First-principles data

LiCaSi₂ (No. 62), geometry optimized at the r²SCAN level, axis convention b < a < c / r2SCAN meta-GGA / a-axis ρ₀λ figure of merit in the constant-mean-free-path approximation: 37.1 ×10⁻¹⁶ Ω m² / ρλ along the b axis at constant λ: 16.1 ×10⁻¹⁶ Ω m² / ρ₀λ product along c (constant mean free path approximation): 46.7 ×10⁻¹⁶ Ω m² / resistivity scaling figure of merit ρλ (constant-λ approximation, from orientation-averaged σ): 27.1 ×10⁻¹⁶ Ω m²
amorphous In-Ga-Zn-O (In:Ga:Zn = 4:1:1), O atom (bonded to 4 In; 3.32 Å from the defect) at an O vacancy holding two H (charge 0; as two H on metals; the missing O was bonded to 4 In; nearest metals In at 2.2 Å, In at 2.2 Å, In at 2.2 Å, In at 2.3 Å and In at 3.7 Å) / LAK on r²SCAN geometries (remark: such values missed their lab check; a learned potential made the glass; includes a lasting rearrangement of the glass; the sign means little, as η is near 1) / ¹⁷O quadrupolar coupling constant C_Q: -1.70 MHz
Ru(chd)(CO)3 adsorbed on Al-terminated RuAl(100) precovered with 4.3 C2H5 per nm², 1.61 nm² cell, chd: 1,3-cyclohexadiene / rev-vdW-DF2 / net charge of the adsorbed species by Bader analysis: -0.11 e / work function change upon adsorption, ΔΦ: -0.63 eV / highest harmonic wavenumber of the adsorbate: 3094 cm^-1
gas-phase dissociation ZnCl(dmp)⁺ → Zn(dmp) + Cl⁺, dmp: 3-dimethylaminopropyl / ωB97M-V//ωB97X-D3(BJ) (remark: not checked against measurements) / dissociation energy (T = 0 K): 9.97 eV
Al(100) surface carrying 6.3 adsorbed chlorine atoms per nm², with no termination before adsorption, reaction Cl(g) → Cl(surface), 1.27 nm^2 surface supercell / RPBE//r²SCAN+rVV10 (remark: r2SCAN+rVV10 missed its lab check; a rebuilt layer, which a real surface needn't reach) / mean energy change of the reaction on going from zero to this coverage: -3.27 eV
bare Mo(110) slab, reaction Mo(C6H6)2 → C12H11Mo* + H* (by C-H scission), 1.12 nm² supercell, gas pressure 10 Pa / transition-state theory on optB88-vdW//r²SCAN+rVV10 (remark: r2SCAN+rVV10 missed its lab check on sticking probabilities; crowded by its periodic images) / log10 of the reverse rate constant in s⁻¹ at 250 °C: 3.5
V adatom on Al/V-terminated D022 Al3V(112), without surface reconstruction / DFT (PBEsol) (remark: the same calculation in r2SCAN missed its lab check on pure metals' adatoms; its lowest form is V on Al's site plus Al adatom; uses lower magnetic states in which it wasn't relaxed; this ideal face wouldn't be stable in equilibrium) / Em (∥ [11-1]): 1.67 eV / activation energy for diffusion along [11-1] (formation + migration), stoichiometric crystal at 300 °C: 3.34 eV / transition-state energy above the lowest-lying metastable state on the migration path along [11-1]: 1.49 eV / ETS − E(unreconstructed defect) for migration along [11-1]: 1.51 eV / hopping barrier across [11-1]: 1.91 eV / sum of formation and migration energies for diffusion across [11-1], stoichiometric composition at 300 °C: 3.58 eV
otherwise H-covered Si(110), band of the rock of SiH3 bonded to Si (mixed with the motion of the slab's own bonds; 2 modes per cell) at the reacting site after the step SiH4(g) → SiH3* + H* (at two bonded surface atoms (bare Si and bare Si)), 1.3 nm² cell / DFT (PBEsol) (remark: the product may have lower forms) / harmonic freq. (intensity-weighted avg.): 499 cm^-1
wurtzite GaN co-doped with Zn (8.33% of cation sites) and Hf (8.33% of cation sites), σ = 0, monodomain, single SQS configuration, Ga₄₀Zn₄Hf₄N₄₈ / r²SCAN+rVV10 (remark: not checked against measurements) / e33: 1.19 C/m² / e31: -0.51 C/m² / e15: -0.29 C/m² / thin-film piezoelectric stress constant e31,f (clamped): -0.89 C/m²
ZnSe (No. 216), intrinsic stacking fault on (111), stretched by 3% perpendicular to the plane, with the work term for that constant stress included / LDA on r²SCAN geometries (remark: not checked against measurements) / planar fault energy: 16.2 mJ/m²
RhAl/Hf₀.₅Zr₀.₅O₂/RhAl capacitor (polar Pca2_1 (001) film, (110) electrodes, short-circuited), 8 cation planes thick, ordered alloy, CsCl-type RhAl strained to fit the film, abrupt single-domain model, polarization counted from cubic fluorite, at the interface that the polarization points away from / r²SCAN+rVV10 (remark: not checked against measurements) / interfacial O–Al contact density (O in the film, Al in the electrode): 10.1 per nm² / closest O(film)···Al(electrode) contact: 1.76 Å / mean contact distance between the film's oxygen and the electrode's aluminum atoms: 1.87 Å / interfacial O–Rh contact density (O in the film, Rh in the electrode): 7.6 per nm² / closest O(film)···Rh(electrode) contact: 2.13 Å / mean contact distance between the film's oxygen and the electrode's rhodium atoms: 2.24 Å
the gas-phase reaction SiMe2(NMe2)2 + NH3 → SiMe(NH2)(NMe2)2 + CH4 / PBE0-D3(BJ) / enthalpy change of the reaction at 298 K: -62.3 kJ/mol / ΔS(298 K, 1 bar) for the reaction: -6 J/(mol K)
gaseous Si(vinyl)2, name: divinylsilicon / binary-encounter-Bethe (BEB) theory on Hartree-Fock orbitals with an ωB97M-V threshold (remark: not checked against measurements) / total electron-impact ionization cross section at 70 eV: 13.5 Å² / total electron-impact ionization cross section at 100 eV: 12.8 Å² / total electron-impact ionization cross section at 200 eV: 9.75 Å² / total electron-impact ionization cross section at 500 eV: 5.56 Å² / total electron-impact ionization cross section at 1000 eV: 3.33 Å²
aqueous half-reaction [Fe(CH3N5)(OH)(H2O)4]²⁺ + e⁻ ⇌ [Fe(CH2N5)(H2O)5]⁺, ligand, in any protonation state: 5-aminotetrazolate / PBE0-D3(BJ)/SMD//B3LYP-D4 with no outer waters and a literature proton hydration energy (remark: the same calculation in ωB97M-V/SMD missed its lab check; the method's mean absolute error on like measurements is 0.38 V) / standard redox potential (vs. SHE): 0.83 V
B1 MgO, C on the O site (CO), minimum-energy configuration at every charge state / HSE06 hybrid DFT (remark: the supercell may bias an open shell's anisotropy; not checked against measurements) / lowest eigenvalue of the elastic dipole tensor in charge state 0 (positive for lattice expansion): 4.7 eV / intermediate eigenvalue of the elastic dipole tensor in charge state 0 (positive for lattice expansion): 4.7 eV / elastic dipole tensor, max. principal value (q = 0, > 0 for expansion): 11.9 eV
gaseous [In(iBu)3]2 / PBE0-D3(BJ) / d_min(In-C), central atom to ligand: 2.182 Å / upper end of the range of central In to ligand C distances: 2.228 Å / partial charge on the central In from IAO population analysis: 0.78 e / Q_Bader of the central In: 1.19 e / r(M···M) between the two central atoms: 3.318 Å
GaAs(110) surface terminated by one OH per top-layer Ga and one H per top-layer As, reaction O-H* + Hf(NMe2)4 → O-Hf(NMe2)3* + HNMe2 (first ligand exchange), periodic surface cell, 1.35 nm² / r²SCAN+rVV10 / TS distance between the H and N atoms that become bonded: 1.52 Å / TS distance between the Hf and O atoms that become bonded: 2.29 Å / d(O–H) at the TS (bond cleaved): 1.07 Å / d(Hf–N) at the TS (bond cleaved): 2.20 Å / lower bound on ν_imag at the transition state: 174 cm^-1
a-Si₃N₄ surface bearing 4.3 NH₂ groups and 4.3 NH groups per nm², reaction N-H* + MoCl5 → N-MoCl4* + HCl at a full inhibitor layer of butylamine (bound by BuNH2 → C4H11N*; 1.7 per nm²), 1.16 nm² supercell, gas pressure 10 Pa / transition-state theory on HSE06-D3(BJ)//r²SCAN+rVV10 (remark: not checked against measurements; an unconfirmed saddle; its edge-sharing tetrahedra may be unusually reactive; one patch of a glass that a learned potential made; the slab has a lower form; with estimated vibrations) / log10 of the reverse rate constant in s⁻¹ at 400 °C: 11.0 / log10 of the reaction probability per surface collision at 400 °C: 0.0
bare Cu(111) slab, reaction TaCl5 → TaCl4* + Cl* at a full inhibitor layer of aniline (bound by aniline → C6H6N* + ½ H2; 5.4 per nm²), 1.48 nm² supercell, gas pressure 10 Pa / transition-state theory on rev-vdW-DF2//r²SCAN+rVV10 (remark: not checked against measurements; a surface atom is drawn up, over an unknown barrier; from a constrained structure, not a true saddle; its electronic state is in doubt; with estimated vibrations) / activation energy of the reaction from the adsorbed state, from the local Arrhenius slope at 400 °C: 2.47 eV / log10 k_fwd (k_fwd in s⁻¹, adsorbed reactant) at 400 °C: -5.7 / log10 of the reaction probability per surface collision at 400 °C: -20.8
4-layer stack of InSe in AbbA BccB CbbC BccB stacking, stacking listed bottom to top, anions in uppercase / HSE06-D3(BJ) on r²SCAN+rVV10 geometries (remark: not checked against measurements) / out-of-plane potential difference (top minus bottom, in vacuum): 0.1 mV / out-of-plane polarization P_2D (positive upward): 0.001 pC/m
single gas-phase pair of neutral Ne and W atoms, lowest-energy electronic solution found, vs. two non-interacting atoms / scalar-relativistic CCSD(T) (remark: not checked against measurements) / pair potential V(r) at r = 0.7 Å: 329.0 eV
O vacancy holding two H in amorphous In-Ga-Zn oxide (In:Ga:Zn = 1:1:2) / HSE06 (relaxed in HSE06) (remark: a learned potential made the glass; not checked against measurements; the RPA puts such levels lower in energy) / standard deviation of the (+2/0) charge transition level over sites: 0.22 eV / SD of the (+2/0) CTL over sites, with any downhill hop taken in both charge states: 0.25 eV
gas-phase fragmentation of InH₂(NiPr₂) into separated NiPr₂⁺ (isomerized) and InH₂⁻ ions by inelastic electron scattering / r²SCAN-D4//ωB97X-D3(BJ) (remark: not checked against measurements) / 0 K thermochemical limit for the reaction: 6.36 eV
the gas-phase ion-pair formation e⁻ + c-C4F7 → c-C4F6⁺ + F⁻ + e⁻, parent molecule: heptafluorocyclobutyl radical / r²SCAN-D4//ωB97X-D3(BJ) (remark: not checked against measurements) / 0 K thermochemical limit for the reaction: 9.92 eV